First-principles data

formula & case & functional & remark & result \\
\hline
Be-substituted BP (F-43m, B-site dopant fraction 6.25%, dopant concentration 2.7×10²¹ cm⁻³) & non-SOC calculation, ordered array of neutral impurities, host at its undoped r2SCAN lattice constants & DFT (r2SCAN) & not checked against measurements & band velocity at the Fermi surface normalized to the undoped band's (corrected for the dopant array's band folding) 0.98; spectral weight of the unfolded band at the Fermi surface 81 %; site-projected band weight on Be (Fermi surface) 5.9 %; replaced-atom character of the undoped band at the Fermi surface 2.7 % \\
gas-phase reaction of Si(CH$_{3}$)$_{3}$(N(CH$_{3}$)$_{2}$) with PH$_{3}$ giving CH$_{3}$Si(CH$_{3}$)$_{2}$PH$_{2}$ and HN(CH$_{3}$)$_{2}$ & - & transition-state theory with Eckart tunneling on PBE0-D3(BJ)//ωB97X-D3(BJ) & the same calculation in ωB97M-V missed its lab check on rates & log10 of the high-pressure-limit rate constant (cm³ molecule⁻¹ s⁻¹) at 100 °C -32.8; log10 of the high-pressure-limit rate constant (cm³ molecule⁻¹ s⁻¹) at 200 °C -28.9; log10 of the high-pressure-limit rate constant (cm³ molecule⁻¹ s⁻¹) at 300 °C -26.2; log10 of the high-pressure-limit rate constant (cm³ molecule⁻¹ s⁻¹) at 400 °C -24.4 \\
low-cristobalite SiO$_{2}$(101) carrying 4.9 single (Q³) SiOH groups per 100 Å² & reaction O-SnBr3* + H2O → O-SnBr2(OH)* + HBr (co-reactant's ligand exchange; following O-H* + SnBr4 → O-SnBr3* + HBr; the grafted Sn is bonded to one O of the surface), cell area 1.63 nm² & transition-state theory on r²SCAN+rVV10 & this method missed its lab check on barriers; the products lie above the transition state & lg(k/s⁻¹) for passage over the barrier from the adsorbed state at 400 °C 4.5 \\
the reaction Ti(CH3)Cl3* → Ti(CH3)Cl2* + Cl* on Al-terminated γ-TiAl(110) precovered with 17.5 Al per nm² & 1.37 nm² cell & rev-vdW-DF2 & this method missed its lab check on clean surfaces' barriers; DFT didn't follow the whole path; it binds differently on the clean surface & transition-state energy relative to that on the clean surface, both referenced to the gas phase 1.47 eV \\